DFT results

Within PBEsol, diffusion of the pair of substitutional Cu and a vacancy on Ti sites along the Σ5 (310)[001] symmetric tilt grain boundary in rock-salt TiN (remark: not checked against measurements) is found to have an E_segr vs the same defect in bulk TiN (<0 = bound) of -1.58 eV.